Calculated properties

Crystal  Symmetry  Case  Method  Remark  Result
gaseous PH2Me  -  name: methylphosphine  G0W0@ωB97X-D3(BJ)//ωB97X-D3(BJ)  -  binding energy of occupied level 1 (counted from the highest, with levels of like energy grouped) 9.8 eV; binding energy of occupied level 2 (counted from the highest, with levels of like energy grouped) 12.7 eV; binding energy of occupied level 3 (counted from the highest, with levels of like energy grouped) 13.0 eV; binding energy of occupied level 4 (counted from the highest, with levels of like energy grouped) 15.0 eV; binding energy of occupied level 5 (counted from the highest, with levels of like energy grouped) 19.6 eV
outward diffusion of Si at the Pt(111) surface  -  2.1 Si atoms/nm², from its most stable site up to 2.15 Å deep to that on the surface  r2SCAN+rVV10 on rescaled rev-vdW-DF2 geometries  not checked against measurements; metastable, as a structure with a displaced host atom lies lower; a lower route may have been missed; a lower minimum on the inner side makes the barrier from there higher; the saddle leads to a state with a displaced host atom  overall barrier (without zero-point energy) 0.54 eV
oxygen vacancy near the a-HfO2/a-In2O3 interface  -  at a depth of 0.6 Å in amorphous In2O3 from interface 1, with 1 Hf and 2 In nearest neighbors  r²SCAN  one site in one model; one charge is only metastable; the glass itself may hold the carrier; the same calculation in HSE06 missed its lab check  transition level above valence band of amorphous In2O3 (+1/0) 1.18 eV
reaction AlH(iPr-amd)* → AlH* + iPr-amd* on Al-terminated NiAl(100)  -  iPr-amd: N,N'-diisopropylacetamidinate  r2SCAN+rVV10//rev-vdW-DF2  this method puts whole depositions too far uphill  reaction energy (each species adsorbed separately) -0.32 eV
HF2⁻-induced splitting of the Si–N bond of the water-solvated silicon nitride cluster SiF3-NHSiH3  -  6 additional explicit H₂O, etchant at 1 mol L⁻¹, associative reaction path  ωB97M-V/C-PCM//B3LYP-D4  this method missed its lab check  Gibbs energy of the fourth transition state relative to the separated reactants (Si-F forms, 25 °C) 17.6 kJ/mol; Gibbs energy of the fourth intermediate relative to the separated reactants (adduct, 25 °C) -45.5 kJ/mol; Gibbs energy of the fifth transition state relative to the separated reactants (Si-N breaks and H transfer, 25 °C) -19.2 kJ/mol; Gibbs energy of the product complex relative to the separated reactants (25 °C) -48.5 kJ/mol
monoclinic ZrO2  P21/c  Ga on Zr's site next to Y on Zr's site, charge -2, atom: Y with 7 O at 2.17 to 2.41 Å, part of the defect  PBEsol ΔSCF on r2SCAN geometries  such values missed their lab check, which had only other elements  core-level Y 3d binding-energy shift (relative to Y on Zr's site at charge -1) 0.03 eV
V_N near the interface of coherently strained Al0.5Ga0.5N on GaN(0001)  -  0.9 Å into GaN from interface 2, N-polarity (000-1) face of GaN touching Al0.5Ga0.5N, 1 bonds to Al and 3 to Ga  HSE06  one site in one model; this method missed its lab check  isotropic Ga-69 hyperfine coupling of the atom with the most spin (charge state 0) 1447.8 MHz
polar Pca2₁ phase of ZrO2 with 6.25 cat.% La and compensating vacancies on 1.56% of O sites  -  on a (001) polar-phase template at -1% epitaxial strain, in its own energetically favored orientation, one Zr30La2O63 quasirandom configuration  r2SCAN+rVV10  not checked against measurements  energy relative to the polar Pca21 film 0.0 meV per formula unit
orthorhombic perovskite PbZrO3  Pbam  germanium replacing lead (Ge_Pb), at the 4g position with 4 O nearest neighbors at 2.50 Å on average  r²SCAN  -  Bader charge of the Ge atom (defect charge +2) 2.37 e; Bader charge of the Ge atom (defect charge 0) 1.30 e; Bader charge of the Ge atom (defect charge -2) 0.45 e
amorphous In-Ga oxide (In:Ga = 1:5)  -  O atom (of a hydroxyl; neighbours Ga at 2.00 Å (which has 5 O), In at 2.22 Å (6 O), In at 2.32 Å (5 O); H at 0.991 Å; 0.99 Å from the defect) at interstitial H (charge +1; as a hydroxyl; nearest metals Ga at 2.5 Å, Ga at 2.6 Å, In at 2.8 Å, Ga at 2.8 Å and In at 2.9 Å), 1 eV broadening, energy scale calibrated to ZnO's measured peak  LAK with a full core hole on r2SCAN geometries  such values missed their lab check; a learned potential made the glass  onset of the O K-edge absorption (where the cross-section reaches 0.25 Mb) 533.97 eV; centroid of the O K-edge absorption (over 528 to 548 eV) 539.57 eV; peak energy of the O K-edge absorption (1st of 2 peaks) 537.2 eV; peak energy of the O K-edge absorption (2nd of 2 peaks) 539.1 eV
low-cristobalite SiO2(101) (single-silanol coverage: 4.9 nm⁻²)  -  band of the C-H stretch of CH bonded to two O (one mode per cell) at the reacting site after the step O-Ru(C5H5)* + HCOOH → O-Ru(O2CH)* + CpH (earlier: RuCp2 binds at O-H and loses Cp as CpH), in-plane cell area of 1.6 nm²  r2SCAN+rVV10  such values missed their lab check in r2SCAN+rVV10; the product may have lower forms  harmonic wavenumber 3082 cm-1; anharmonic wavenumber (Morse estimate) 2954 cm-1; harmonic wavenumber with D in place of H 2283 cm-1
VN  P-6m2  Cd on V's site  r²SCAN  not checked against measurements; a structure wasn't relaxed in its final electronic state  solution energy (against bulk Cd and bulk V) 7.10 eV
HfZrO4  Pc  nitrogen–titanium complex (N_O–Ti_Hf), ordered alloy, lowest-energy configuration for each charge state  r²SCAN  not checked against measurements  relaxation volume (charge +3, Fermi level at the valence band top) 1.6 Å³; relaxation volume (charge +3, Fermi level at the conduction band bottom) 7.8 Å³; slope of the formation energy with tensile biaxial strain in the (001) plane (charge +3, Fermi level at the valence band top) -23 meV/%; slope of the formation energy with tensile strain under uniaxial stress along [100] (charge +3, Fermi level at the valence band top) -22 meV/%
alpha-Al2O3  R-3c  vanadium (V, which isn't a vacancy) on Al's site, net spin 0 μB at charge +2 and 1 μB at charge +1  HSE06  -  mass-weighted displacement ΔQ between the charge states (+2/+1) 1.24 amu^½ Å; largest displacement of an atom between the charge states (+2/+1) 0.12 Å
a-InZnO (In:Zn = 1:3)  -  In atom (bonded to 5 O; to 6 O without the defect; 2.37 Å from the defect) at an O vacancy holding one H (charge +1; as H on metal; the missing O was bonded to 2 In and 2 Zn; nearest metals Zn at 1.9 Å, Zn at 2.2 Å, In at 2.4 Å, In at 2.4 Å and Zn at 3.1 Å)  r²SCAN  not checked against measurements; a learned potential made the glass; without the cell's charged background, about 0.2 eV higher per unit of positive charge; with the core hole its sign may differ  initial-state In 1s binding-energy shift (relative to its element's mean in the defect-free film) 0.56 eV; initial-state In 1s binding-energy shift (relative to the same atom without the defect) 0.35 eV
a-GaZnO (Ga:Zn = 1:5)  -  O atom (bonded to 1 Ga and 3 Zn; 3.20 Å from the defect) at interstitial H (charge -1; as a hydroxyl; nearest metals Zn at 2.5 Å, Zn at 2.6 Å, Zn at 2.7 Å, Zn at 2.8 Å and Zn at 2.9 Å)  LAK on r2SCAN geometries  such values missed their lab check; a learned potential made the glass; metals trap two of the electrons, and in HSE06 such forms are almost never as stable as charge +1; includes a lasting rearrangement of the glass  quadrupole coupling C_Q of ¹⁷O -3.21 MHz